When a substitutional tin impurity at the silver site (Sn_Ag) in L12 Pt3Ag (substitution level 1/8) is calculated with mBEEF, the DOS within ~0.4 eV of EF is 0.808 states/eV per atom.

When a substitutional molybdenum impurity at the bismuth site (Mo_Bi) in La4GeBiTe2 (P2/m) (substitution level 1/4) is calculated with DFT-HSE06, the DOS within ~0.4 eV of EF is 0.164 states/eV per atom.

We ran DFT-PBEsol on a neutral missing sulfur atom (v_S) in Sn4S3Se4Te (R3m) (24-atom supercell) and found that its DOS within ~0.4 eV of EF is 0.211 states/eV per atom.

When a neutral missing vanadium atom (Va_V) (next to 2 C and 4 N) in Ti4V3C2N5 (P-1) (28-atom supercell) is calculated with r2SCAN+D3(BJ), the DOS within ~0.4 eV of EF is 0.362 states/eV per atom.